First-principles data

Ag2SiS3 in Cc by r2SCAN => net spin moment 0.0 μB/atom
Li3YIn4 in #229 by r2SCAN+rVV10 => net spin moment 0.0 μB/atom
HgSn2As2 in #12 by r2SCAN+rVV10 => net spin moment 0.0 μB/atom
ZrSn(BO3)2 in #148 by rev-vdW-DF2 => net spin moment 0.0 μB/atom